Simulation summary

formula; case; method; remark; molecular adsorption energy (negative if bound) [eV]
amorphous Al2O3 with 7.2 OH per nm²; Hf(NO3)4 adsorbed, 1.11 nm² cell; ωB97M-V//r2SCAN+rVV10; "not checked against measurements; includes a surface proton's move; one patch of a glass that a learned potential made; the slab has a lower form"; -2.39
OH-terminated a-MoO₃ (4.1 OH/nm²) as a model for molybdenum native oxide; bis(cyclopentadienyl)dimethylhafnium adsorbed, 1.46 nm² cell; optB88-vdW//r2SCAN+rVV10; "not checked against measurements; one patch of a glass that a learned potential made"; -1.02
methylated a-SiO₂ (SiOCH model) with 2.8 Si-CH₃ and 1.4 OH per nm²; butanal adsorbed, 1.45 nm² cell; HSE06-D3(BJ)//r2SCAN+rVV10; "not checked against measurements; one patch of a glass that a learned potential made; the slab may have a lower form"; -0.90
disordered RuO2 layer on Ru(0001), with 3.8 OH per nm² (a model of ruthenium's native oxide); "MoCl5 adsorbed on a full inhibitor layer of acetic acid (bound by AcOH + OH* → C2H3O2* + H2O; 3.8 per nm²), less one molecule per cell,, 1.57 nm² cell"; optB88-vdW//r2SCAN+rVV10; "not checked against measurements; its electronic state is in doubt; one patch of a glass that a learned potential made; the reference layer relaxed to a lower form"; -1.84
clean Ru(0001) surface; "HfI4 adsorbed on a full inhibitor layer of acetic acid (bound by AcOH → C2H3O2* + ½ H2; 7.6 per nm²), 1.57 nm² cell"; optB88-vdW//r2SCAN+rVV10; not checked against measurements; -0.62
clean (100)-oriented TiN surface; "RuO4 adsorbed on a full inhibitor layer of pivalic acid (bound by tBuCOOH → C5H9O2* + ½ H2; 3.9 per nm²), less one molecule per cell,, 1.78 nm² cell"; r2SCAN+rVV10; "not checked against measurements; its electronic state is in doubt"; -4.73
bare Mo(110); MoCl5 adsorbed, 1.12 nm² cell; RPBE//r2SCAN+rVV10; "not checked against measurements; a lower, reacted state exists; its electronic state is in doubt"; -4.22
Si(100)-(2×1):H with one H per dimer atom; TiBr4 adsorbed, 1.18 nm² cell; r2SCAN+rVV10; not checked against measurements; -0.38
amorphous HfO₂ with 6.7 OH/nm²; MoCl5 adsorbed, 1.19 nm² cell; r2SCAN+rVV10; "not checked against measurements; includes a rearrangement of the surface; one patch of a glass that a learned potential made"; -2.93
bare W(110); "tetrakis(dimethylamido)molybdenum adsorbed on a full inhibitor layer of acetylacetone (enol) (bound by Hacac → C5H7O2* + ½ H2; 2.7 per nm²), less one molecule per cell,, 1.48 nm² cell"; optB88-vdW//r2SCAN+rVV10; "not checked against measurements; it binds more strongly between the inhibitors; its electronic state is in doubt"; -1.26
a-Si₃N₄ with 4.3 NH₂/nm² and 4.3 NH/nm²; "(cyclopentadienyl)tris(dimethylamido)hafnium adsorbed on a full inhibitor layer of methanesulfonic acid (bound by MeSO3H + NH2* → CH3SO3* + NH3; 3.4 per nm²), less one molecule per cell,, 1.16 nm² cell"; rev-vdW-DF2//r2SCAN+rVV10; "not checked against measurements; one patch of a glass that a learned potential made; the slab has a lower form"; -0.86
clean Cu(111) surface; hexamethyldisilazane adsorbed, 0.88 nm² cell; r2SCAN+rVV10; crowded by its periodic images; -0.82